Simulation summary

compound & space group & system & theory & remark & result \\
\hline
tetragonal BaAg2Ge2 & No. 139 & - & optB86b-vdW & - & formation energy -0.39 eV/atom \\
orthorhombic BaAu2GeSe4 & No. 23 & - & DFT-PBEsol & - & shear modulus (Hill average) 8.77 GPa; Young's modulus (Hill average) 24.14 GPa; Poisson's ratio (Hill average) 0.376; longitudinal speed of sound in a polycrystal 2.497 km/s; transverse speed of sound in a polycrystal 1.111 km/s; elastic Debye temperature 124.6 K \\
NbVAl & Imma & - & DFT-HSE06 & - & calculated band gap 0.00 eV \\
Zn6InSn & P-6m2 & - & AM05 & doubtful & density of states within about 0.2 eV of the Fermi level 0.343 states/eV per atom \\
tetragonal BaZn3Si & No. 107 & - & SCAN & - & volume 20.7 Å³/atom \\
orthorhombic ordered Cd0.5Zn0.5Te & No. 25 & -2% biaxial strain in the (001) plane & DFT-HSE06 & without LO-TO splitting & highest zone-center phonon frequency 196 cm-1 \\
BaSb2Al2O7 & R32 & +1.2% uniaxial strain along [11-20] & PET-OMat-S (machine-learned potential) & - & energy relative to the unstrained cell 0.729 meV/atom; uniaxial stress, positive in tension 1.093 GPa \\
tetragonal ZrMo2N & No. 129 & - & DFT-PBEsol & - & density of states within about 0.2 eV of the Fermi level 0.556 states/eV per atom; shear modulus (Hill average) 127.0 GPa; Young's modulus (Hill average) 328.0 GPa; elastic constant C11 458.5 GPa; elastic constant C12 169.8 GPa; elastic constant C13 155.2 GPa \\
tetragonal HfTa2W3C6 & No. 123 & - & PET-MAD-S 1.6 (machine-learned potential) & - & shear modulus (Hill average) 144.5 GPa; Young's modulus (Hill average) 374.9 GPa; elastic constant C11 485.9 GPa; elastic constant C12 303.9 GPa; elastic constant C13 132.5 GPa; elastic constant C33 667.5 GPa \\
trigonal silicon carbide & No. 156 & +1.5% uniaxial strain along [11-20] & non-SCC DFTB (tight binding) & - & lowest optical phonon at the zone centre (negative if imaginary) 169.8 cm⁻¹ \\
orthorhombic HfTaB4 & No. 71 & - & DFT-r2SCAN & - & density of states within about 0.2 eV of the Fermi level 0.218 states/eV per atom; Drude plasma energy (mean over directions) 7.275 eV; resistivity times mean free path, ρλ (mean over directions) 8.911 10⁻¹⁶ Ω m² \\
tetragonal Nb3Pd2 & No. 139 & +1.5% biaxial strain in the (001) plane & AM05 & - & density of states within about 0.2 eV of the Fermi level 0.826 states/eV per atom \\